First-principles data

formula	case	method	result
polar orthorhombic (Pca21) HfO2 with Y on 12.5% of the cation sites and compensating vacancies on 3.12% of the O sites	clamped to the polar phase's (001) plane at +2% biaxial strain, in its own lowest orientation, one quasi-random Hf28Y4O62 cell	r2SCAN+rVV10	effective coordination number of Y 6.7; mean bond length of Y 2.300 Å; effective coordination number of Hf 6.4; mean bond length of Hf 2.130 Å; effective coordination number of O 3.3; mean bond length of O 2.143 Å
tetragonal (P42/nmc) ZrO2 with Y on 6.25% of the cation sites and Cl on 3.12% of the anion sites	stress-free, one quasi-random Zr30Y2O62Cl2 cell	r2SCAN+rVV10	effective coordination number of Y 7.2; mean bond length of Y 2.293 Å; effective coordination number of Zr 6.2; mean bond length of Zr 2.142 Å; effective coordination number of O 3.2; mean bond length of O 2.148 Å
tetragonal (P42/nmc) Hf0.5Zr0.5O2 with Y on 12.5% of the cation sites and F on 6.25% of the anion sites	stress-free, one quasi-random Hf14Zr14Y4O60F4 cell	r2SCAN+rVV10	effective coordination number of Y 7.6; mean bond length of Y 2.306 Å; effective coordination number of Hf 6.6; mean bond length of Hf 2.136 Å; effective coordination number of Zr 6.7; mean bond length of Zr 2.151 Å
non-polar orthorhombic HfO2 (space group Pbcn) doped with 6.25 cat.% Y and charge-balanced by oxygen vacancies on 1.56% of oxygen sites	epitaxial constraint: polar phase (111), biaxial strain +3%, orientation of lowest energy for this phase, 1 SQS, Hf30Y2O63	r2SCAN+rVV10	effective coordination number of Y 5.7; mean bond length of Y 2.248 Å; effective coordination number of Hf 5.8; mean bond length of Hf 2.091 Å; effective coordination number of O 2.9; mean bond length of O 2.098 Å